{"formula": "β-gallia", "case": "Li substituting for Ga, Ga site surrounded by 4 O atoms averaging 1.84 Å away, m_tot(q = -1) = 1 μB, m_tot(q = -2) = 0 μB, q = -2 not in its ground-state configuration", "xc": "HSE06", "remark": "such values missed their lab check", "relaxation energy in charge state -1, from the equilibrium geometry of charge state -2 [eV]": 1.04, "Huang–Rhys factor in charge state -1, starting from the geometry of charge state -2": 24, "energy of the effective phonon mode at charge -1, 1D configuration coordinate for the -1/-2 transition [meV]": 37, "relaxation energy in charge state -2, from the equilibrium geometry of charge state -1 [eV]": 1.38, "Huang–Rhys factor in charge state -2, starting from the geometry of charge state -1": 30, "energy of the effective phonon mode at charge -2, 1D configuration coordinate for the -1/-2 transition [meV]": 42}
{"formula": "the reaction CH3CNHC* → CH3CNC* + H* on Ru(0001)", "xc": "RPBE//rev-vdW-DF2", "reaction barrier measured from the adsorbed reactant [eV]": 1.13}
{"formula": "the reaction cyclo[C(CH2CH3)(SiCl2)CHCHCHCH]* → (EtCp)* + SiCl2* on Ru/Si-terminated CsCl-type RuSi(110)", "xc": "RPBE//rev-vdW-DF2", "remark": "not checked against measurements", "reaction energy for separately adsorbed reactants and products [eV]": -0.13}
{"formula": "vanadium disilicide (VSi2)", "sg": "P6222", "case": "(10-10) slab, outer planes as cut: Si/Si2/V/Si2 at depths of 0.0/0.6/1.3/1.9 Å", "xc": "RPBE//rev-vdW-DF2", "remark": "not checked against measurements", "surface energy σ (at mid-range chemical potentials) [J m-2]": 2.06}
{"formula": "amorphous Ga-Zn oxide (Ga:Zn = 1:2)", "case": "Zn atom (bonded to 4 O at 1.87 to 2.05 Å), defect-free, quenched sample 1", "xc": "r2SCAN with semicore states", "remark": "such values missed their lab check; a learned potential made the glass", "QCC C_Q for Zn-67 [MHz]": -23.7}
{"formula": "the reaction cyclo[CH2CH2CH2CH2CH2CH2CH2CH2]* → cyclo[CH2CH2CH2CH2CH2CH2CH2CH]* + H* on Ir(111)", "xc": "r2SCAN+rVV10//rev-vdW-DF2", "remark": "not checked against measurements", "reaction energy for separately adsorbed reactants and products [eV]": -0.14}
{"formula": "TiN(100) (clean surface)", "case": "reaction RuO4 → RuO3* + O* at a full inhibitor layer of ethanethiol (bound by EtSH → C2H5S* + ½ H2; 5.0 per nm²), surface cell area 1.78 nm²", "xc": "r2SCAN+rVV10", "remark": "not checked against measurements; from a constrained structure, not a true saddle; other bonds change too; the inhibitors move aside, over an unknown barrier", "ETS relative to the separated reactants [eV]": -5.18, "TS energy on the inhibited surface relative to that on the uninhibited surface, each at its best site [eV]": 1.80}
{"formula": "BBB_ads → B2_ads + B_ads on silicon-terminated TaSi2(10-12)", "xc": "r2SCAN+rVV10//rev-vdW-DF2", "remark": "the same calculation in rev-vdW-DF2 missed its lab check; the surface itself rearranges; the saddle has no imaginary mode on a rigid slab", "reaction barrier measured from the adsorbed reactant [eV]": 0.47}